{"compound": "the aqueous oxidation of the Si-Si bond of Si(OH)3-Si(OH)3 (a cluster model of silicon) by HO2⁻", "system": "3 further explicit waters, etchant at 1 mol/L, an alternative to the lowest path found, multistep oxidation", "method": "PBE0-D3(BJ)/SMD//B3LYP-D4", "remark": "this method missed its lab check", "effective activation Gibbs energy at 25 °C (maximum rise above the lowest preceding minimum, reactants included) [kJ/mol]": 33.1}
{"compound": "MoOCl* dissociation to MoO* and Cl* on Mo/Si-terminated t-MoSi₂(110)", "method": "harmonic transition-state theory on r2SCAN+rVV10//rev-vdW-DF2", "remark": "the same calculation in rev-vdW-DF2 missed its lab check on barriers", "log10(k1/s⁻¹), forward step, T = 200 °C": -8.5, "log10(k1/s⁻¹), forward step, T = 300 °C": -4.8, "log10(k1/s⁻¹), forward step, T = 400 °C": -2.2, "log10 of the reverse reaction rate per site in s⁻¹ at unit coverages and 300 °C": 7.1}
{"compound": "bare tetragonal SrTiO3(001), SrO-ended", "system": "ordered monolayer of the sulfonic acid C6H6O3S (R-SO3H → RSO3* + H*, R = phenyl, H* on a surface anion), surface density 2.2 molecules per nm², 2 in each cell", "method": "optB88-vdW on rev-vdW-DF2 geometries", "remark": "not checked against measurements", "energy change per molecule on reaction of the gas with the uncoated surface (negative if energy is released) [eV]": -3.46}
{"compound": "bare (0001) face of low quartz (SiO₂) terminated by siloxane groups", "system": "reaction ZrCp(NMe2)3 → Zr(C5H5)(NMe2)2* + NMe2* (dissociative adsorption), in-plane supercell area of 1.44 nm²", "method": "rev-vdW-DF2//r2SCAN+rVV10", "remark": "r2SCAN+rVV10 missed its lab check on barriers; another bond may react more easily; may be largely strain; the saddle may be that of another motion", "reverse activation barrier from an intermediate [eV]": 0.06}
{"compound": "diamond cubic Si", "space_group": "Fd-3m", "system": "B on Si's site next to Pt on Si's site, net spin 0 μB at charge +1 and 1 μB at charge 0", "method": "r²SCAN", "remark": "this method missed its lab check", "ε(+1/0) − Ev [eV]": 0.15, "Ec − ε(+1/0) [eV]": 0.62}
{"compound": "the gas-phase ion-pair formation e⁻ + VH(NHMe)3 → V(NHMe)3⁺ + H⁻ + e⁻", "method": "CCSD(T)//ωB97X-D3(BJ)", "remark": "not checked against measurements; some of this molecule's thresholds have a large triples correction", "thermodynamic threshold (T = 0 K) [eV]": 7.88}
{"compound": "O vacancy in the interfacial region of orthorhombic HfO₂(100) on amorphous SiO₂", "system": "4.4 Å deep in the a-SiO₂ layer measured from interface 1, bonded to 2 Si", "method": "r²SCAN", "remark": "one site in one model; shallow levels aren't counted", "thermodynamically stable charge state at EF = E_VBM of orthorhombic HfO₂ [e]": 2, "stable charge q for EF at the CBM of orthorhombic HfO₂ [e]": 0.00}
{"compound": "rutile SnO₂", "system": "Ga_Sn–N_O pair, net charge -1, spin state S = 1/2, defect symmetry ~C2v", "method": "PBEsol on HSE06 geometries", "combined contribution of all gallium atoms to the net spin magnetisation [electrons]": -0.01, "combined contribution of all nitrogen atoms to the net spin magnetisation [electrons]": 0.87, "combined contribution of all oxygen atoms to the net spin magnetisation [electrons]": 0.14, "combined contribution of all tin atoms to the net spin magnetisation [electrons]": -0.01}
{"compound": "loss of one F atom from adsorbed Al(CH₃)F₂ to the Rh(100) surface, leaving Al(CH₃)F* and F*", "method": "RPBE//rev-vdW-DF2", "reaction barrier measured from the adsorbed reactant [eV]": 0.91, "transition-state energy relative to the gas-phase reactant [eV]": 0.44}
{"compound": "zinc-blende GaP", "space_group": "F-43m", "system": "Pt on Ga's site, charge +1, spin 1, about Cs symmetry, nucleus: P with 4 Ga at 2.36 Å, 5.95 Å from the atom with the most spin, mean of 2 alike", "method": "DD-PBE0 on HSE06 geometries", "remark": "the ground state is unsure", "Voronoi atomic spin population ρ [electrons]": 0.028}
{"compound": "amorphous ternary oxide containing gallium and zinc in a mole ratio of 1 to 2", "system": "O atom (bonded to 2 Ga and 2 Zn; 3.15 Å from the defect) at an O vacancy (charge 0; the missing O was bonded to 2 Ga and 1 Zn; nearest metals Zn at 1.5 Å, Ga at 1.9 Å, Ga at 2.4 Å, Zn at 3.2 Å and Zn at 3.4 Å)", "method": "r²SCAN", "remark": "such values missed their lab check; a learned potential made the glass", "C_Q(¹⁷O) [MHz]": 2.29, "asymmetry parameter η of the electric field gradient tensor": 0.66}
{"compound": "pristine (010) facet of β-phase Ga₂O₃", "system": "C atom (bonded to 3 H and C; C-C 1.49 Å) of intact adsorbed acetylacetone (enol), surface coverage 0.73 nm⁻²", "method": "r2SCAN+rVV10", "remark": "the surface is metastable, as it has a lower form; at best metastable, as a reacted form is lower; a bond of the surface opens", "carbon–hydrogen bond length [Å]": 1.09, "z − z(top heavy atom of the adsorbate-free surface) [Å]": 2.8}
{"compound": "reaction Co(CH2CHCH2)(CO)3(g) + 2 SiH3N(CH3)2(g) → CoSi2(s) + 5/2 C2H2(g) + 2 HCN(g) + 3 CO(g) + 8 H2(g)", "method": "optB88-vdW//rev-vdW-DF2", "remark": "this method missed its lab check, putting depositions too far uphill", "ΔE_elec of reaction [eV]": 11.80, "reaction free energy at 200 °C with each gas at 1 bar [eV]": 2.28, "reaction free energy at 300 °C with each gas at 1 bar [eV]": 0.65, "reaction free energy at 400 °C with each gas at 1 bar [eV]": -1.01}
{"compound": "argutite (GeO₂)", "system": "Cr_Ge, charge 0, spin 1, about D2h symmetry, nucleus: O with 2 Ge at 1.89 Å and 1 Cr at 1.90 Å, 1.9 Å from the atom with the most spin, mean of 2 alike", "method": "PBEsol on HSE06 geometries", "¹⁷O isotropic hyperfine coupling constant [MHz]": 4.21, "¹⁷O dipolar hyperfine coupling T (A∥ = a_iso + 2T) [MHz]": 1.94, "¹⁷O quadrupole coupling constant [MHz]": 5.51, "Voronoi atomic spin population ρ [electrons]": -0.021}
{"compound": "trisilylamine adsorbed on bare In0.5Ga0.5As(110)", "system": "coverage 0.69 per nm², intact", "method": "RPBE-D3//r2SCAN+rVV10", "remark": "the same calculation in r2SCAN+rVV10 missed its lab check; the alloy is an ordered stand-in", "adsorption energy (negative if bound) [eV]": -0.63}
{"compound": "atomic O adsorbed on Al/Co-terminated CoAl(110) precovered with 6.6 CO per nm²", "system": "in-plane cell area 0.91 nm²", "method": "r2SCAN+rVV10//rev-vdW-DF2", "remark": "the same calculation in rev-vdW-DF2 missed its lab check on clean surfaces; the energy of spin polarization is rev-vdW-DF2's; the slab's lower magnetic state isn't used", "E_form using H₂O gas and H₂ gas as references [eV]": -1.21, "ΔE_ads relative to the clean surface (positive = weaker adsorption) [eV]": -0.38}
{"compound": "zinc-blende SiGe", "space_group": "F-43m", "system": "interstitial Mn, an ordered alloy, charge +1, spin 2, about C3v symmetry, nucleus: Mn with 4 Si at 2.40 to 2.52 Å and 6 Ge at 2.81 to 2.83 Å, part of the defect and with the most spin", "method": "DD-PBE0 on HSE06 geometries", "remark": "transition-metal guests' couplings missed their lab check; the orbital term is left out, and may be large", "isotropic part of the manganese-55 hyperfine interaction [MHz]": -88.5, "dipolar part T of the ⁵⁵Mn hyperfine interaction (A∥ = a_iso + 2T) [MHz]": -17.3}
{"compound": "bare Ge(100), with buckled dimers (p(2×2))", "system": "Hf atom (bonded to 4 N, and to 2 Ge of the surface) of intact adsorbed Hf(NMe2)4, coverage 0.78 per nm²", "method": "HSE06 ΔSCF on r2SCAN+rVV10 geometries", "remark": "its lab check passed, but had no case like this; its calibration, in a metal, may not carry over; less sure, as electrons probably drifted into a level that the hole pulls down; less sure for a transition metal in a compound", "BE(Hf 4f7/2) relative to E_vac of the surface prior to adsorption (single-line experimental calibration) [eV]": 21.00}
{"compound": "c-BP", "system": "Na_B, charge state +1, 1 unpaired electron, off-center Na", "method": "r²SCAN", "remark": "rough, as its spin state depends on the k-points; its structure depends on the supercell's size", "off-center displacement of Na [Å]": 0.74}
{"compound": "bare amorphous HfO₂ plus 10.0 HF/nm²", "system": "recoil ejection of HF from the surface, 1.19 nm² cell, 0 K, initial velocity along the outward normal given to the whole HF unit, which is anchored by 1 F-Hf bond and whose F sits 1.84 Å below the top atom", "method": "r²SCAN", "remark": "not checked against measurements; a learned potential made the glass", "unrelaxed binding energy of HF (cost of removal as a neutral unit, all atoms fixed) [eV]": 1.66}
{"compound": "SiH3(NMe2) adsorbed on bare monoclinic ZrO2(001)", "system": "coverage 0.93 per nm², reacted: split into SiC2H8N (on O and Zr) and H (on Zr), 1 Si-H bond opened", "method": "r2SCAN+rVV10", "remark": "not checked against measurements; the surface is metastable, as it has a lower form; other products may be lower", "reactive adsorption energy from the gas (negative if exothermic) [eV]": -2.77}
{"compound": "4H-SiC", "system": "Ga_Si–V_Si pair, at the h site of Si and the k site of Si, spin moment 3 μB in charge state -2 and 2 μB in charge state -3", "method": "r²SCAN", "remark": "the spin is unsure; the pair isn't bound at some charges", "configuration-coordinate difference ΔQ between the q = -2 and q = -3 equilibrium geometries [amu^½ Å]": 0.65, "ΔR_max between charge states -2 and -3 [Å]": 0.05}
{"compound": "ZnTe", "system": "Sn_Te, q = -2", "method": "HSE", "radial distance R of the 4 nearest Zn atoms from Sn [Å]": 2.52, "Sn–Zn bond-stretching force constant (4 nearest Zn neighbours) [eV/Å²]": 7.0}
{"compound": "bare Ru(10-10)", "system": "ordered monolayer of the amine C4H11N (R-NH2 → RNH2*, R = butyl), 4.36 molecules per nm², 1 per cell", "method": "optB88-vdW on rev-vdW-DF2 geometries", "remark": "not checked against measurements; noisy by about 0.05 eV", "WF of the uncoated surface [eV]": 5.04}